Computed values

We ran rev-vdW-DF2 with spin-orbit coupling on monolayer SnSe2 on a polar monolayer of α-In2Se3-type In2Te3 (2×2 on √3×√3 cells, rotated by 30°, the polar layer strained to fit, as the polar layer's dipole switches from away from SnSe2 to toward it) (remark: not checked against measurements; rough, as the gap is nearly or fully closed) and found that its change in the average electrostatic potential at the SnSe2 atoms relative to that at the polar-layer atoms is 0.423 V.